Calculated properties

## MgTl2SnS4 (magnesium thallium tin sulfide) in No. 121, Ge replacing Sn, 1/4 substitution
MACE-MPA-0 (machine-learned potential) results
ΔE_sub: -0.12 eV

## intermetallic TiRhCu in No. 107
DFT-r2SCAN results
cell length a: 3.159 angstrom
unit-cell parameter c: 8.268 angstrom
ρ: 8.627 g cm⁻³
average nearest-neighbour interatomic distance: 2.603 angstrom
shortest interatomic distance: 2.590 angstrom

## Hf2BiSb5 (hafnium bismuth antimonide) in No. 8
PET-OMat-S (machine-learned potential) results
enthalpy of formation: -0.19 eV/atom

## ordered AuBr0.5I0.5 in No. 101, isolated sheet, 4L
TASK results
remark: doubtful
E_vac − E_CBM: 2.51 eV

## clinopyroxene NaScGe2O6, (001) surface plane, 8.0-Å-thick slab
DFT-r2SCAN results
valence band maximum below the vacuum level: 6.08 eV

## intermetallic WFe2Al in No. 123
DFT-PBEsol results
cell length a: 2.850 angstrom
unit-cell parameter c: 5.954 angstrom

## AgCuAl2Te4 (silver copper aluminum telluride) in No. 121
DFT-HSE06 results
hole conductivity effective mass (directional harmonic mean): 0.297 m_e

## Rb3K2CuP2 (rubidium potassium copper phosphide) in No. 166
DFT-HSE06 results
compression modulus: 20 GPa

## MAX-phase Mo2GaC
HSE12s results
electronic DOS in a window of about ±0.4 eV centered on the Fermi energy: 0.450 states/eV per atom

## α-PbO2, (010) surface plane, 14.8-Å-thick slab
GAM results
valence band maximum below the vacuum level: 7.10 eV

## SrPt2InSb (strontium platinum indium antimonide) in No. 11, (010) surface plane, 4.5-Å-thick slab
DFT-HSE06 results
electronic DOS in a window of about ±0.2 eV centered on the Fermi energy: 0.345 states/eV per atom

## MoN (molybdenum nitride) in No. 194, Au replacing Mo (site 2 of 2), 1/16 substitution
DFT-r2SCAN results
cell length a: 2.868 angstrom
unit-cell parameter c: 11.45 angstrom
mean dopant–neighbour distance over the 6 closest atoms: 2.375 angstrom
ΔV/V (per-atom volumes): 2.080 %

## intermetallic SrRhZnIn in No. 160, (11-20) surface plane, 4.4-Å-thick slab
PET-OMAD-S (machine-learned potential) results
surface energy: 0.81 J m⁻²

## intermetallic Mg5InGa2 in No. 21
MACE-MPA-0 (machine-learned potential) results
enthalpy of formation: -0.07 eV/atom

## Sc5Ga2Te (scandium gallium telluride) in No. 69, Zn replacing Ga, 1/8 substitution
DFT-PBEsol results
cell length a: 10.50 angstrom
cell parameter along the b axis: 10.34 angstrom
unit-cell parameter c: 12.19 angstrom
mean dopant–neighbour distance over the 9 closest atoms: 2.802 angstrom
ΔV/V (per-atom volumes): -0.204 %

## NbCoTe2 (niobium cobalt telluride) in No. 156, neutral Co-on-Nb antisite, relative to the pure elements, supercell of 36 atoms
rVV10 results
energy of formation: 2.11 eV

## MgAlInTe4 (magnesium aluminum indium telluride) in No. 40
DFT-HSE06 results
mean nearest-neighbour (NN) distance of indium for a coordination number of 4: 2.819 angstrom

## NbFeGe (niobium iron germanide) in No. 62
TM results
remark: doubtful: it includes the strain energy of another functional's geometry
enthalpy of formation: -0.46 eV/atom

## Mg2CuInS4 (magnesium copper indium sulfide) in No. 121, (100) surface plane, 8.4-Å-thick slab
DFT-PBEsol results
valence band maximum below the vacuum level: 5.05 eV

## cubic spinel MgV2O4, Cr replacing Mg, 1/4 substitution
DFT-PBEsol results
remark: not the ground state
electronic DOS in a window of about ±0.4 eV centered on the Fermi energy: 0.704 states/eV per atom
degree of spin polarisation around EF: 73.58 %
net μ_spin per cell: 18.98 Bohr magnetons
largest atomic spin magnetic moment: 2.985 Bohr magnetons

## BaInTaO5 (barium indium tantalum oxide) in No. 15, (010) surface plane, 9.7-Å-thick slab
HSE12s results
calculated electronic band gap: 2.58 eV

## intermetallic Ir2CoAl in No. 156, (11-20) surface plane, 4.1-Å-thick slab
DFT-r2SCAN results
remark: doubtful
E_vac − EF: 4.51 eV

## MgZnO2 in Pmm2
CAM-B3LYP results
calculated largest gap near EF: 6.609 eV
calculated HOMO-LUMO gap: 6.609 eV
measured: Mg0.5Zn0.5O (alloy): band gap 4.5 eV (film)

## intermetallic TiFeIrGa in No. 216, (110) surface plane, 8.4-Å-thick slab
DFT-r2SCAN results
remark: doubtful
average nearest-neighbour interatomic distance: 2.528 angstrom
slab thickness between the outermost nuclei: 6.811 angstrom
shortest interatomic distance: 2.496 angstrom

## KFeAgF6 (potassium iron silver fluoride) in No. 5
HSE12 results
largest atomic spin magnetic moment: 4.375 Bohr magnetons

## WGe2 (tungsten germanide) in No. 62, (001) surface plane, 4.3-Å-thick slab
DFT-r2SCAN results
E_vac − EF: 4.80 eV

## Au2Zn3Sn2 in P63/mmc, Ga substituting for Sn, 1 in 12
HISS results
electronic DOS in a window of about ±0.4 eV centered on the Fermi energy: 0.269 states/eV per atom

## Y8As4PSe3 in No. 166, neutral native As interstitial, 32 atoms/cell
DFT (LDA) results
electronic DOS in a window of about ±0.4 eV centered on the Fermi energy: 0.278 states/eV per atom

## Al2SbBi, (110) film, about 9 Å thick, with As for the outermost Bi
HISS results
calculated smallest valence-to-conduction band gap at the same k-point: 1.745 eV

## intermetallic Ti5Mo in No. 2, (110) surface plane, 10.5-Å-thick slab
DFT-r2SCAN results
surface energy: 2.40 J m⁻²

## intermetallic FeAl6 in No. 63, Hf replacing Al (site 2 of 3), 1/24 substitution
DFT-r2SCAN results
cell length a: 7.462 angstrom
cell parameter along the b axis: 6.482 angstrom
unit-cell parameter c: 8.632 angstrom
mean dopant–neighbour distance over the 11 closest atoms: 2.827 angstrom
ΔV/V (per-atom volumes): 1.650 %

## intermetallic VW7Mo4Pd4 in No. 107
DFT-HSE06 results
remark: doubtful: the average over energy may be far from the value at the Fermi level itself, and can even change the other way
electronic DOS in a window of about ±0.4 eV centered on the Fermi energy: 0.555 states/eV per atom